BiGe<sub>2</sub>Sb<sub>3</sub>Te<sub>8</sub> (space group Pm), atomically thin sheet, number of layers: 1 / DFT (LDA) (remark: doubtful) / ionization energy 4.82 eV
GeSn (space group P3m1), (11-20)-oriented surface, film thickness: 4.3 Å, termination: H / DFT (PBEsol) / ionization energy 4.92 eV
hexagonal GaTe (space group P6<sub>3</sub>/mmc), atomically thin sheet, N = 4 layers / optB86b-vdW / ionization energy 4.76 eV [measured: GaTe (C2/m): ionisation energy = 4.95 eV]
AgGe<sub>2</sub>InO<sub>6</sub> (space group R-3), (11-20)-oriented surface, 7.8 Å slab / DFT (PBEsol) / ionization energy 6.43 eV
PbSnSeTe (space group R3m), (11-20) surface, 4.4 Å film / DFT (PBE) / ionization energy 4.71 eV
rutile GeO<sub>2</sub> (space group P4<sub>2</sub>/mnm), (001)-oriented surface, 7.2 Å slab / DFT (LDA) / ionization energy 7.14 eV
WZ AlAs, (11-20)-oriented surface, 4.0 Å slab / PBE0@PBE / ionization energy 6.52 eV [measured: AlAs (F-43m): ionisation energy = 6 eV]
NaPZn (space group P4/nmm), (100)-oriented surface, 6.0 Å slab / HSEsol / ionization energy 4.28 eV
As<sub>2</sub>In<sub>3</sub>N (space group Imm2), (100)-oriented surface, 6.0 Å slab / DFT (PBEsol) / ionization energy 5.02 eV
Mo<sub>3</sub>S<sub>4</sub>Se<sub>4</sub>W (space group R3m), atomically thin sheet, number of layers: 1 / vdW-DF (remark: doubtful) / ionization energy 5.33 eV
cubic GeMg<sub>2</sub>, (311)-oriented surface, 17.3 Å slab / LAK / ionization energy 3.82 eV
GeSb<sub>2</sub>SeTe<sub>3</sub> (space group R3m), atomically thin sheet, N = 2 layers / r2SCAN+rVV10 (remark: doubtful) / ionization energy 4.12 eV
AlP, (110) surface slab, thickness ~10 Å, As replacing the outermost P atoms / DFT (PBE) / ionization energy 5.33 eV
wolframite-type NbO<sub>4</sub>Sc (space group P2/c), (001)-oriented surface, 7.6 Å slab / hybrid DFT (HSE06) / ionization energy 7.50 eV
Cd3SeTe2 (space group P3m1), (11-20) surface, 8.9 Å film / DFT (LDA) / ionization energy 5.52 eV
HfTiCo2Sb2 (space group R3m), (11-20) surface, 6.3 Å film / hybrid DFT (HSE06) / ionization energy 4.30 eV